DFT results

Calculations on trigonal Ti₃Au₂N₂ [P-3m1] with r2SCAN yield a resistivity–mean free path product of 20.4 10⁻¹⁶ Ω m², a minimum ρλ over the transport axes of 20.1 10⁻¹⁶ Ω m², a resistivity × electron MFP, worst axis of 20.9 10⁻¹⁶ Ω m² and a spin polarization of the current (negative for minority spin) of -2 %.
With r²SCAN+rVV10, we obtain for cubic HgIr₂S₄ [Fd-3m] a shear modulus of 44 GPa and a modulus of elasticity of 117 GPa.
With r2SCAN, we obtain for tetragonal ZnB₂O₄ [I-42d] a total magnetic moment per atom of 0.00 μ_B/atom.
Calculations on Al3SbTe3 [C2221] with r²SCAN+rVV10 yield a total magnetic moment per atom of 0.00 μ_B/atom.